DFT results

- cubic NiRhAl2 in #225: r2SCAN ρ 7.10 g/cm³, energy of cohesion 5.18 eV atom⁻¹, density of states at the Fermi energy 0.60 per eV per atom
- MnHf2Te2 in I4/mmm: r2SCAN ρ 8.98 g/cm³, energy of cohesion 4.65 eV atom⁻¹, density of states at the Fermi energy 0.516 per eV per atom
- orthorhombic Mg2ZnN2 in #72: r2SCAN ρ 3.54 g/cm³, ΔE vs. competing phases 104 meV per atom, energy of cohesion 3.46 eV atom⁻¹
- AlCr4Te4 in I4/m: r2SCAN ρ 6.04 g/cm³, ΔE vs. competing phases 184 meV per atom, energy of cohesion 3.18 eV atom⁻¹, density of states at the Fermi energy 0.55 per eV per atom
- tetragonal CdIn2GeN4 in #82: r²SCAN+rVV10 ρ 6.88 g/cm³, ΔE vs. competing phases 43 meV per atom, energy of cohesion 3.85 eV atom⁻¹
- rhombohedral GaAl(BO3)2 in #148: r2SCAN ρ 4.32 g/cm³, ΔE vs. competing phases -1 meV per atom, energy of cohesion 6.24 eV atom⁻¹
- tetragonal K2MgSnSe4 in #121: r²SCAN+rVV10 ρ 4.05 g/cm³, ΔE vs. competing phases -22 meV per atom, energy of cohesion 3.42 eV atom⁻¹
- monoclinic Ba4Sc2Hf2O11 in #5: r2SCAN ρ 6.65 g/cm³, ΔE vs. competing phases 23 meV per atom, energy of cohesion 6.70 eV atom⁻¹
- orthorhombic NaMg2Zr2TaN6 in #70: r2SCAN ρ 6.35 g/cm³, ΔE vs. competing phases 51 meV per atom, energy of cohesion 5.79 eV atom⁻¹
- Sc3VO in P4/mmm: r2SCAN ρ 3.81 g/cm³, ΔE vs. competing phases 66 meV per atom, energy of cohesion 5.14 eV atom⁻¹, density of states at the Fermi energy 0.50 per eV per atom
- BaTaSbO6 in P312: r2SCAN ρ 6.26 g/cm³, ΔE vs. competing phases 42 meV per atom, energy of cohesion 5.92 eV atom⁻¹
- Ta6Nb2PS in P4mm: r2SCAN ρ 12.72 g/cm³, ΔE vs. competing phases 98 meV per atom, energy of cohesion 7.11 eV atom⁻¹, density of states at the Fermi energy 0.79 per eV per atom
- CsNaBa2Hg2Se2S2F2 in C2/m: r²SCAN+rVV10 ρ 5.91 g/cm³, ΔE vs. competing phases 44 meV per atom, energy of cohesion 3.67 eV atom⁻¹
- monoclinic Ca3Mg5F16 in #14: r²SCAN+rVV10 ρ 3.20 g/cm³, ΔE vs. competing phases 45 meV per atom, energy of cohesion 5.23 eV atom⁻¹
- triclinic Lu8Hf6O23 in #1, treated as non-magnetic: r2SCAN ρ 9.92 g/cm³, energy of cohesion 7.49 eV atom⁻¹
- rhombohedral KGd2H2S2 in #166: r2SCAN ρ 4.92 g/cm³, ΔE vs. competing phases 31 meV per atom, energy of cohesion 4.30 eV atom⁻¹, density of states at the Fermi energy 0.29 per eV per atom
- monoclinic FeGa3O6 in #11: r²SCAN+U ρ 5.63 g/cm³, ΔE vs. competing phases 29 meV per atom
- orthorhombic Li3AlP2 in #64: r²SCAN+rVV10 ρ 1.88 g/cm³, ΔE vs. competing phases -82 meV per atom, energy of cohesion 3.47 eV atom⁻¹ [experiment: Li3AlP2 (orthorhombic): density 1.866 g/cm³ (X-ray density)]
- monoclinic LaAgTe2 in #14: r²SCAN+rVV10 ρ 7.00 g/cm³, ΔE vs. competing phases 6 meV per atom, energy of cohesion 4.33 eV atom⁻¹
- Heusler Fe2TiSi: r2SCAN ρ 6.93 g/cm³, ΔE vs. competing phases -37 meV per atom, energy of cohesion 5.20 eV atom⁻¹
- rhombohedral Hf15N16 in #166: r²SCAN+rVV10 ρ 13.32 g/cm³, ΔE vs. competing phases 50 meV per atom, energy of cohesion 7.66 eV atom⁻¹, density of states at the Fermi energy 0.10 per eV per atom
- CaTe in F-43m: r2SCAN ρ 3.14 g/cm³, energy of cohesion 3.82 eV atom⁻¹ [experiment: CaTe (B1, Fm-3m): density 4.33 g/cm³; CaTe (Fm-3m): cohesive energy 662 kJ/mol (heats of formation)]
- tetragonal NiGa4N5 in #115: r2SCAN ρ 6.08 g/cm³, ΔE vs. competing phases 117 meV per atom, energy of cohesion 4.40 eV atom⁻¹, density of states at the Fermi energy 0.08 per eV per atom
- tetragonal CsTi10Ge10Sb10 in #139: r²SCAN+rVV10 ρ 6.92 g/cm³, ΔE vs. competing phases 25 meV per atom, energy of cohesion 4.30 eV atom⁻¹, density of states at the Fermi energy 0.43 per eV per atom
- orthorhombic NiGe2O6 in #62: r2SCAN ρ 5.96 g/cm³, ΔE vs. competing phases 25 meV per atom, energy of cohesion 4.76 eV atom⁻¹
- tetragonal CuGaSi2P4 in #82: r2SCAN ρ 3.54 g/cm³, ΔE vs. competing phases -20 meV per atom, energy of cohesion 4.06 eV atom⁻¹
- orthorhombic TiHg3 in #63: r2SCAN ρ 12.48 g/cm³, energy of cohesion 1.46 eV atom⁻¹, density of states at the Fermi energy 0.46 per eV per atom
- Ba2CoSi in R3m: r2SCAN ρ 4.18 g/cm³, ΔE vs. competing phases 171 meV per atom, energy of cohesion 3.53 eV atom⁻¹, density of states at the Fermi energy 0.41 per eV per atom
- trigonal Ni9RuCu2 in #164: r2SCAN ρ 9.53 g/cm³, ΔE vs. competing phases 58 meV per atom, energy of cohesion 4.60 eV atom⁻¹, density of states at the Fermi energy 0.78 per eV per atom
- tetragonal TaMoSn in #129: r2SCAN ρ 11.71 g/cm³, energy of cohesion 5.49 eV atom⁻¹, density of states at the Fermi energy 0.554 per eV per atom
- orthorhombic Ag2Pd2O7 in #74: r2SCAN ρ 7.23 g/cm³, ΔE vs. competing phases 114 meV per atom, energy of cohesion 3.30 eV atom⁻¹, density of states at the Fermi energy 0.39 per eV per atom
- monoclinic CuSc15Ge8Se32 in #12: r²SCAN+rVV10 ρ 4.56 g/cm³, ΔE vs. competing phases 100 meV per atom, energy of cohesion 4.62 eV atom⁻¹, density of states at the Fermi energy 0.06 per eV per atom